Calculated properties

## interstitial H in a stack of amorphous Al2O3 between Mo(110) electrodes, 2.7 Å inside the electrode from interface 1, 8.9×10¹³ per cm²
r2SCAN meta-GGA results
remark: one site in one model
closest-neighbor bond length of the H atom, to Mo: 1.84 Å
net Bader charge of the H atom: -0.56 e